DFT results

amorphous HfO2 with 6.7 OH per nm²
functional: r2SCAN+rVV10
remark: one small patch, and a learned potential made the glass; a thin slab's edges, which may be those of its other face
valence band maximum relative to the vacuum level: -5.68 eV
conduction band minimum relative to the vacuum level: -1.40 eV

bare α-MoO3(010)
functional: HSE06//r2SCAN+rVV10
remark: a thin slab's edges, which may be those of its other face
valence band maximum relative to the vacuum level: -9.62 eV
conduction band minimum relative to the vacuum level: -6.35 eV

AlN(0001), with NH2 on three in four of the top Al atoms and NH3 on the rest
functional: HSE06//r2SCAN+rVV10
remark: the slab has an unscreened polarization field; a thin slab's edges, which may be those of its other face
valence band maximum relative to the vacuum level: -5.81 eV

free-standing monolayer SnS (puckered)
functional: HSE06 hybrid DFT
remark: such values missed their lab check
valence band maximum relative to the vacuum level: -5.21 eV

amorphous Al2O3 with 7.2 F per nm²
functional: HSE06//r2SCAN+rVV10
remark: one small patch, and a learned potential made the glass; the surface is metastable, as it has a lower form; a thin slab's edges, which may be those of its other face
valence band maximum relative to the vacuum level: -9.28 eV
conduction band minimum relative to the vacuum level: -3.71 eV

free monolayer of WSe2
functional: HSE06//r2SCAN+rVV10
remark: a thin slab's edges, which may be those of its other face
valence band maximum relative to the vacuum level: -5.48 eV
conduction band minimum relative to the vacuum level: -3.44 eV

free-standing monolayer BiOCl
functional: dielectric-dependent range-separated hybrid r2SCAN
remark: such values missed their lab check
valence band maximum relative to the vacuum level: -8.81 eV

free-standing monolayer GeS (puckered)
functional: rev-vdW-DF2
remark: such values missed their lab check
valence band maximum relative to the vacuum level: -5.16 eV

Si(100)-(2×1), with one Cl on each dimer atom
functional: r2SCAN+rVV10
remark: a thin slab's edges, which may be those of its other face
valence band maximum relative to the vacuum level: -6.15 eV
conduction band minimum relative to the vacuum level: -4.90 eV

Ge(100)-(2×1), with one SH and one H on each dimer, and every SH on the same side of the row
functional: HSE06//r2SCAN+rVV10
remark: a thin slab's edges, which may be those of its other face
valence band maximum relative to the vacuum level: -5.58 eV
conduction band minimum relative to the vacuum level: -3.90 eV

free-standing monolayer WS2 (2H) under 2% biaxial compression
functional: r2SCAN+rVV10 + spin-orbit coupling
remark: such values missed their lab check
valence band maximum relative to the vacuum level: -5.65 eV

free-standing monolayer phosphorene
functional: rev-vdW-DF2
remark: such values missed their lab check
valence band maximum relative to the vacuum level: -5.16 eV

free-standing monolayer PdSe2 (pentagonal)
functional: r2SCAN+rVV10 + spin-orbit coupling
remark: such values missed their lab check
valence band maximum relative to the vacuum level: -5.61 eV

free-standing monolayer MoSi2N4
functional: rev-vdW-DF2
remark: such values missed their lab check
valence band maximum relative to the vacuum level: -5.58 eV

bare MgO(100)
functional: r2SCAN+rVV10
remark: a thin slab's edges, which may be those of its other face
valence band maximum relative to the vacuum level: -5.46 eV
conduction band minimum relative to the vacuum level: -1.36 eV

free-standing monolayer ZrNCl (β)
functional: rev-vdW-DF2
remark: such values missed their lab check
valence band maximum relative to the vacuum level: -6.88 eV

free-standing monolayer h-BN
functional: dielectric-dependent range-separated hybrid r2SCAN
remark: such values missed their lab check
valence band maximum relative to the vacuum level: -7.85 eV

bare bixbyite Y2O3(111)
functional: HSE06//r2SCAN+rVV10
remark: a thin slab's edges, which may be those of its other face
valence band maximum relative to the vacuum level: -6.37 eV
conduction band minimum relative to the vacuum level: -1.99 eV

free-standing monolayer 2H-MoTe2
functional: r2SCAN+rVV10 + spin-orbit coupling
remark: such values missed their lab check
valence band maximum relative to the vacuum level: -4.95 eV

free-standing monolayer arsenene (buckled honeycomb)
functional: HSE06 hybrid DFT
remark: such values missed their lab check
valence band maximum relative to the vacuum level: -5.86 eV

free-standing monolayer MoS2 (2H) under 2% biaxial compression
functional: r2SCAN+rVV10
remark: such values missed their lab check
valence band maximum relative to the vacuum level: -6.10 eV

fluorinated rutile GeO2(110), with 5.6 terminal F and 5.6 bridging F per nm²
functional: HSE06//r2SCAN+rVV10
remark: a thin slab's edges, which may be those of its other face
valence band maximum relative to the vacuum level: -10.75 eV
conduction band minimum relative to the vacuum level: -6.68 eV

bare Si0.5Ge0.5(100), with buckled dimers (p(2×2))
functional: r2SCAN+rVV10
remark: one random arrangement of the alloy; a thin slab's edges, which may be those of its other face
valence band maximum relative to the vacuum level: -5.24 eV
conduction band minimum relative to the vacuum level: -4.84 eV

hydroxylated rutile SnO2(110), with 4.7 terminal OH and 4.7 bridging OH per nm²
functional: HSE06//r2SCAN+rVV10
remark: a thin slab's edges, which may be those of its other face
valence band maximum relative to the vacuum level: -8.38 eV
conduction band minimum relative to the vacuum level: -5.00 eV

free-standing monolayer 1T-ZrS2
functional: dielectric-dependent range-separated hybrid r2SCAN
remark: such values missed their lab check
valence band maximum relative to the vacuum level: -7.51 eV

bare GaP(110)
functional: HSE06//r2SCAN+rVV10
remark: a thin slab's edges, which may be those of its other face
valence band maximum relative to the vacuum level: -5.78 eV
conduction band minimum relative to the vacuum level: -4.18 eV

monolayer MoSe2
functional: HSE06+D3(BJ)//r2SCAN+rVV10
remark: a thin slab's edges, which may be those of its other face
valence band maximum relative to the vacuum level: -5.72 eV
conduction band minimum relative to the vacuum level: -3.81 eV

fluorinated wurtzite ZnO(0001), with 5.6 bridging F per nm²
functional: r2SCAN+rVV10
remark: the slab has an unscreened polarization field; a thin slab's edges, which may be those of its other face
valence band maximum relative to the vacuum level: -6.82 eV
conduction band minimum relative to the vacuum level: -5.19 eV

bare zinc-blende ZnS(110)
functional: r2SCAN+rVV10
remark: a thin slab's edges, which may be those of its other face
valence band maximum relative to the vacuum level: -6.30 eV
conduction band minimum relative to the vacuum level: -3.37 eV

free-standing monolayer 1T-HfSe2
functional: dielectric-dependent range-separated hybrid r2SCAN
remark: such values missed their lab check
valence band maximum relative to the vacuum level: -6.49 eV

free-standing monolayer GaTe
functional: HSE06 hybrid DFT
remark: such values missed their lab check
valence band maximum relative to the vacuum level: -5.73 eV

GaN(0001), with three F for every four top Ga atoms
functional: r2SCAN+rVV10
remark: the slab has an unscreened polarization field; a thin slab's edges, which may be those of its other face
valence band maximum relative to the vacuum level: -8.39 eV
conduction band minimum relative to the vacuum level: -5.87 eV